We ran r2SCAN meta-GGA on FeTi2Si2 in C2/m and found that its near-Fermi-level density of states (DOS, window half-width ≈ 0.2 eV) is 0.499 states/eV per atom.

When the orthorhombic AgAu (001) surface in Pmma, no. 51 (slab thickness = 20.0 Å) is calculated with r2SCAN meta-GGA, the near-Fermi-level density of states (DOS, window half-width ≈ 0.2 eV) is 0.269 states/eV per atom.

We ran r2SCAN meta-GGA on the tetragonal Nb6PtV (100) surface in I4/mmm, no. 139 (slab thickness = 4.6 Å) (remark: doubtful) and found that its near-Fermi-level density of states (DOS, window half-width ≈ 0.2 eV) is 1.245 states/eV per atom.

We ran DFT (PBEsol) on the orthorhombic CuRu6Ta5 (001) surface in Immm, no. 71 (slab thickness = 13.1 Å) (remark: doubtful) and found that its near-Fermi-level density of states (DOS, window half-width ≈ 0.2 eV) is 0.653 states/eV per atom.

We ran HISS+SOC on the orthorhombic GaPtSc (010) surface in Pnma, no. 62 (slab thickness = 8.7 Å) and found that its near-Fermi-level density of states (DOS, window half-width ≈ 0.2 eV) is 0.385 states/eV per atom.

When the (010) surface of Fe5Ga in C2/m (8.0 Å film) is calculated with r2SCAN meta-GGA, the near-Fermi-level density of states (DOS, window half-width ≈ 0.2 eV) is 0.613 states/eV per atom, the spin polarization P close to the Fermi level is -32.93 % and the maximum local spin moment is 2.929 μ_B.

We ran DFT-LDA on the tetragonal GeRu3Si2 (110) surface in P4/mmm, no. 123 (slab thickness = 6.2 Å) and found that its near-Fermi-level density of states (DOS, window half-width ≈ 0.2 eV) is 0.687 states/eV per atom.

We ran r2SCAN meta-GGA on the (10-10) surface of TiCu3Al2 in P63/mmc (3.5 Å film) and found that its near-Fermi-level density of states (DOS, window half-width ≈ 0.2 eV) is 0.735 states/eV per atom.

When the trigonal AgPt8 (10-10) surface in P-31m, no. 162 (slab thickness = 8.3 Å) is calculated with rMS-RPBEl, the near-Fermi-level density of states (DOS, window half-width ≈ 0.2 eV) is 1.706 states/eV per atom.

We ran DFT (PBEsol) on the monoclinic Cr2FeS4 (001) surface in C2/m, no. 12 (slab thickness = 10.2 Å) and found that its near-Fermi-level density of states (DOS, window half-width ≈ 0.2 eV) is 0.673 states/eV per atom, its spin polarization P close to the Fermi level is 31.36 % and its maximum local spin moment is 2.552 μ_B.

When the tetragonal NiTiZr2 (110) surface in P4mm, no. 99 (slab thickness = 6.5 Å) is calculated with vdW-DF3-opt2, the near-Fermi-level density of states (DOS, window half-width ≈ 0.2 eV) is 1.500 states/eV per atom.

We ran HSE06 hybrid DFT on Sc3NiGa3Ge2 in P-62m and found that its near-Fermi-level density of states (DOS, window half-width ≈ 0.2 eV) is 0.398 states/eV per atom.

When the tetragonal Mo2O6V (001) surface in P42/mnm, no. 136 (slab thickness = 12.5 Å) is calculated with AM05 (remark: doubtful: the cell's symmetry or starting geometry may have kept it from a lower structure), the near-Fermi-level density of states (DOS, window half-width ≈ 0.2 eV) is 0.528 states/eV per atom, the spin polarization P close to the Fermi level is 35.37 % and the maximum local spin moment is 1.230 μ_B.

We ran DFT (PBEsol) on orthorhombic GeNi2Si in Pmc21, no. 26 and found that its near-Fermi-level density of states (DOS, window half-width ≈ 0.2 eV) is 0.279 states/eV per atom.

We ran DFT-LDA on the orthorhombic Co4NiPt (110) surface in Pmm2, no. 25 (slab thickness = 8.2 Å) and found that its near-Fermi-level density of states (DOS, window half-width ≈ 0.2 eV) is 1.150 states/eV per atom, its spin polarization P close to the Fermi level is -68.50 % and its maximum local spin moment is 1.747 μ_B.

We ran r2SCAN+SOC on tetragonal AuHfPt2 in P4/mmm, no. 123 and found that its near-Fermi-level density of states (DOS, window half-width ≈ 0.2 eV) is 0.257 states/eV per atom and its Fermi-surface average of vF is 7.366 10⁵ m/s.

We ran SOGGA on the trigonal AuPt2Te3 (0001) surface in P-3m1, no. 164 (slab thickness = 5.1 Å) and found that its near-Fermi-level density of states (DOS, window half-width ≈ 0.2 eV) is 0.311 states/eV per atom.

When the full-Heusler Ru2SiTi (110) surface (slab thickness = 18.9 Å) is calculated with r2SCAN meta-GGA, the near-Fermi-level density of states (DOS, window half-width ≈ 0.2 eV) is 0.225 states/eV per atom.

When cubic Ba2LaO6Rh in Fm-3m, no. 225 is calculated with r2SCAN+D3(BJ), the near-Fermi-level density of states (DOS, window half-width ≈ 0.2 eV) is 0.385 states/eV per atom, the spin polarization P close to the Fermi level is -100 % and the maximum local spin moment is 1.060 μ_B.

When the (001) surface of Au5Zn2 in C2/c (7.3 Å film) is calculated with DFT (PBEsol) (remark: doubtful), the near-Fermi-level density of states (DOS, window half-width ≈ 0.2 eV) is 0.297 states/eV per atom.

When the hexagonal Ga3Pt2Sc3 (10-10) surface in P-62m, no. 189 (slab thickness = 6.1 Å) is calculated with r2SCAN meta-GGA (remark: doubtful), the near-Fermi-level density of states (DOS, window half-width ≈ 0.2 eV) is 0.684 states/eV per atom.

When the hexagonal Cu2Hf3PtZn3 (10-10) surface in P-62m, no. 189 (slab thickness = 17.7 Å) is calculated with GAM, the near-Fermi-level density of states (DOS, window half-width ≈ 0.2 eV) is 0.993 states/eV per atom.

We ran DFT (PBEsol) on the tetragonal Hf2InRh2 (100) surface in P4/mbm, no. 127 (slab thickness = 11.3 Å) (remark: doubtful) and found that its near-Fermi-level density of states (DOS, window half-width ≈ 0.2 eV) is 0.500 states/eV per atom.

When an atomically thin sheet of monoclinic MoSe8Ti2Zr in C2/m, no. 12 (1-layer-thick film) is calculated with HSE06 hybrid DFT, the near-Fermi-level density of states (DOS, window half-width ≈ 0.2 eV) is 0.176 states/eV per atom, the spin polarization P close to the Fermi level is 70.95 % and the maximum local spin moment is 1.779 μ_B.

When the (10-10) surface of Ti5Ta in P-62m (4.3 Å film) is calculated with r2SCAN-L, the near-Fermi-level density of states (DOS, window half-width ≈ 0.2 eV) is 2.304 states/eV per atom.

We ran DFT (PBEsol) on the tetragonal BaGe4Pd4 (001) surface in I4/m, no. 87 (slab thickness = 7.2 Å) and found that its near-Fermi-level density of states (DOS, window half-width ≈ 0.2 eV) is 0.522 states/eV per atom.

We ran PBEsol+U on HoTl3 in Pm-3m and found that its near-Fermi-level density of states (DOS, window half-width ≈ 0.2 eV) is 0.485 states/eV per atom, its Fermi-surface average of vF is 6.864 10⁵ m/s, its spin polarization P close to the Fermi level is -15.78 % and its maximum local spin moment is 3.993 μ_B.

When tetragonal PtRh4Ti5 in P4/mmm, no. 123 is calculated with HSEsol, the near-Fermi-level density of states (DOS, window half-width ≈ 0.2 eV) is 0.689 states/eV per atom.

We ran r2SCAN meta-GGA on Ba4SrAu5 in P4/mmm and found that its near-Fermi-level density of states (DOS, window half-width ≈ 0.2 eV) is 0.743 states/eV per atom.

We ran r2SCAN meta-GGA on the (110) surface of MgScCu2 in Fm-3m (4.5 Å film) and found that its near-Fermi-level density of states (DOS, window half-width ≈ 0.2 eV) is 1.008 states/eV per atom.

When the orthorhombic BiCoCuIn (110) surface in Pmc21, no. 26 (slab thickness = 6.4 Å) is calculated with WC, the near-Fermi-level density of states (DOS, window half-width ≈ 0.2 eV) is 0.826 states/eV per atom, the spin polarization P close to the Fermi level is -48.36 % and the maximum local spin moment is 1.147 μ_B.

We ran r2SCAN meta-GGA on tetragonal Rh4Sc5Zr in P4/mmm, no. 123 and found that its near-Fermi-level density of states (DOS, window half-width ≈ 0.2 eV) is 0.622 states/eV per atom.